First-principles data

| Formula | Symmetry | System | Theory | Remark | Result |
|---|---|---|---|---|---|
| SnB2O4 | R-3 | - | r2SCAN | - | V/N 14.1 Å^3/atom |
| Ba4Sc3NpO12 | Im-3m | - | r2SCAN | the magnetic order is undecided | total magnetic moment per atom 0.09 μB/atom |
| AlPSi | No. 160 | - | DD-RSH-CAM | - | calculated bandgap 1.81 eV |
| LaSn | Cmcm | elements: metals | r2SCAN | - | minimum site-exchange energy of two unlike atoms 3.76 eV |